Simulation summary

formula	space group	system	expt.	theory	remark	result
CuIr(11-20) slab	#166	8.0 Å thick film	-	vdW-DF-cx	-	density of states within about 0.2 eV of the Fermi level 1.214 states/eV per atom
δ′-NbN	P63/mmc	(10-10) surface, 7.7 Å film	-	rVV10	-	density of states within about 0.2 eV of the Fermi level 0.517 states/eV per atom
Mo2TaS5Se	#8	-	-	r²SCAN+rVV10	-	density of states within about 0.2 eV of the Fermi level 0.294 states/eV per atom
TaTiC2(110) slab	#123	8.8 Å thick film	-	LDA	-	density of states within about 0.2 eV of the Fermi level 0.229 states/eV per atom
Pt2S2SeTe	#156	-	-	PBE+D3(BJ)	-	density of states within about 0.2 eV of the Fermi level 0.265 states/eV per atom
Cu2Sb-type manganese aluminum germanide	#129	-	ordered moment = 1.7 μB (Cu2Sb type, for Mn, M(I) site)	rev-vdW-DF2	-	density of states within about 0.2 eV of the Fermi level 0.562 states/eV per atom; spin polarisation near the Fermi level -26.36 %; largest spin moment on one atom 1.905 μB
HgPd	-	(110) slab, t ≈ 11 Å, outermost Hg atoms replaced with In	-	GGA-PBEsol	doubtful	density of states within about 0.2 eV of the Fermi level 0.370 states/eV per atom
BaCoMnGe2	Fdd2	(010) surface, 5.3 Å film	-	r²SCAN	doubtful	density of states within about 0.2 eV of the Fermi level 0.700 states/eV per atom; spin polarisation near the Fermi level -12.96 %
PtCdPb	F-43m	(110) surface, 6.9 Å film	-	GGA-PBEsol	-	density of states within about 0.2 eV of the Fermi level 0.547 states/eV per atom
TiNi(010) slab	#11	9.9 Å thick film	-	r²SCAN+rVV10	-	density of states within about 0.2 eV of the Fermi level 0.892 states/eV per atom
Zn2Ag2LaNa(010) slab	#8	4.7 Å thick film	-	GGA-PBEsol	-	density of states within about 0.2 eV of the Fermi level 0.649 states/eV per atom
In4Li5	-	(0001) slab, around 9 Å thick, {111} surface in the parent cubic setting	-	LDA	-	density of states within about 0.2 eV of the Fermi level 0.280 states/eV per atom
dihafnium sulfide	#194	-	-	GGA-PBE	-	density of states within about 0.2 eV of the Fermi level 0.428 states/eV per atom
CuAl2-type Ta2Ni	I4/mcm	(101) surface, 7.7 Å film	-	GGA-PBE	-	density of states within about 0.2 eV of the Fermi level 1.204 states/eV per atom
sodium thallide	-	(110) slab, t ≈ 8 Å, outermost Na atoms replaced with La	-	LDA	-	density of states within about 0.2 eV of the Fermi level 0.667 states/eV per atom
SnAgAu2(010) slab	#63	10.2 Å thick film	-	LDA (VWN)	doubtful	density of states within about 0.2 eV of the Fermi level 0.383 states/eV per atom
rock-salt terbium monoselenide	#225	-	ordered moment = 7.5 μB (for Tb, 4.2 K)	GGA-PBE	-	density of states within about 0.2 eV of the Fermi level 5.062 states/eV per atom; mean Fermi velocity 0.592 10⁵ m/s; spin polarisation near the Fermi level -93.97 %; largest spin moment on one atom 5.653 μB
SnNiAg2	-	(100) slab, around 9 Å in thickness, indices relative to the ordered structure's axes	-	GGA-PBE	doubtful	density of states within about 0.2 eV of the Fermi level 0.555 states/eV per atom
Pd2SiGe(001) slab	#4	16.1 Å thick film	-	GGA-PBE	-	density of states within about 0.2 eV of the Fermi level 0.349 states/eV per atom
ZrHfSe2Te2	#6	atomically thin sheet, 3L	-	GGA-PBE	doubtful: the k-mesh, or the interpolation on it, may be too coarse	density of states within about 0.2 eV of the Fermi level 0.202 states/eV per atom
TiTa2C3(001) slab	#71	18.8 Å thick film	-	GGA-PBE	-	density of states within about 0.2 eV of the Fermi level 0.337 states/eV per atom
AlGaTaSc(110) slab	#25	7.1 Å thick film	-	GGA-PBE	doubtful: the k-mesh, or the interpolation on it, may be too coarse	density of states within about 0.2 eV of the Fermi level 0.927 states/eV per atom
tricobalt boride(010) slab	#62	9.8 Å thick film	-	r²SCAN	-	density of states within about 0.2 eV of the Fermi level 0.709 states/eV per atom; spin polarisation near the Fermi level -63.08 %; largest spin moment on one atom 1.647 μB
TiRuNiAl	P4mm	-	-	GGA-PBE	-	density of states within about 0.2 eV of the Fermi level 0.370 states/eV per atom; mean Fermi velocity 3.715 10⁵ m/s
NiCu	#123	-	-	GGA-PBEsol	-	density of states within about 0.2 eV of the Fermi level 0.945 states/eV per atom; spin polarisation near the Fermi level -61.90 %; largest spin moment on one atom 0.667 μB
Hf2GeSi3(100) slab	#5	6.6 Å thick film	-	r²SCAN	-	density of states within about 0.2 eV of the Fermi level 0.473 states/eV per atom
orthorhombic PtSi	Pnma	-	-	AM05	-	density of states within about 0.2 eV of the Fermi level 0.233 states/eV per atom
NaTiWO4	P3m1	sheet, 2 layers	-	PBE+D3(BJ)	-	density of states within about 0.2 eV of the Fermi level 0.430 states/eV per atom; spin polarisation near the Fermi level 40.95 %; largest spin moment on one atom 0.390 μB
In4Ni	#68	-	-	GGA-PBE	-	density of states within about 0.2 eV of the Fermi level 0.500 states/eV per atom
NbH	-	(001) film, about 8 Å thick, with Br for the outermost H	-	GGA-PBE	-	density of states within about 0.2 eV of the Fermi level 1.099 states/eV per atom
NiFeB2(010) slab	#26	7.8 Å thick film	-	r²SCAN	-	density of states within about 0.2 eV of the Fermi level 0.313 states/eV per atom; spin polarisation near the Fermi level -25.21 %; largest spin moment on one atom 1.891 μB
Ge2SiC(100) slab	#31	7.7 Å thick film	-	r²SCAN+SOC	-	density of states within about 0.2 eV of the Fermi level 0.237 states/eV per atom